Simulation summary

Crystal	Space group	Case	Functional	Remark	Result	experimental value
CdGaSbS	#31	wavelength: 530, thickness: 600, diameter: 10, bias: 0.5, gap: HSE06, bands: semilocal, shift: 0.37	HSE06, with r2SCAN's spin-orbit correction and a shift set by hand	with an input set by hand	calculated photodiode band gap 1.32 eV	-
bixbyite-type Bi₂O₃	-	-	r2SCAN	-	E_f -1.17 eV per atom	Bi2O3 (monoclinic, P21/c): formation enthalpy -574 kJ/mol, or -1.19 eV/atom (298 K)
Cs2HgGe	Cmcm	(100) surface	r2SCAN	-	IP 1.30 eV	-
LaAg₈Ga₄	#140	-	PBEsol	-	E_f -0.17 eV per atom	-
Lu2WO6	P2/c	-	Boltzmann equation in r2SCAN	-	r2SCAN BTE coherent share of κ_lat at 300 K 9.65 %; anisotropy factor κ_lat(max)/κ_lat(min) at T = 300 K from the BTE with the r2SCAN meta-GGA 1.30; minimum over directions of the lattice thermal conductivity κ_l at 300 K from r2SCAN Boltzmann transport 4.38 W/m·K; mean ratio of phonon line width to phonon frequency at 300 K (DFT-BTE, r2SCAN) 1.95 %; average lattice thermal conductivity at 300 K (r2SCAN) 5.1 W/m·K	-
Mg3WN4	Pmn21	(230) surface	r2SCAN	-	surface formation energy 1.33 J/m2	-
pyrochlore Gd₂Sn₂O₇	-	-	HSE06, on the structure from r2SCAN, of the electrons alone, at long wavelengths	-	HSE06-calculated refractive-index anisotropy Δn 0.000; refractive index from the HSE06 hybrid functional 1.985	-
tetragonal SiS₂	-	-	r2SCAN+rVV10	-	magnetic moment per atom 0.00 μB/atom	-
WOBr₄	#79	-	r2SCAN	-	calculated E_g 1.34 eV	-
Ag2Nb3S5F	P63cm	carriers: both	HSE06 with spin-orbit coupling where it matters, over all directions	-	electron effective mass m* 0.42 mₑ	-
TiTaC₂	#123	-	r2SCAN	-	mean atomic volume 10.7 A^3/atom	-
FeMoO3	P-1	-	r2SCAN+U with independent particles and r2SCAN+U's gap, at long wavelengths	-	zero-frequency birefringence at the independent-particle level 0.436; long-wavelength refractive index (IPA) 2.51	-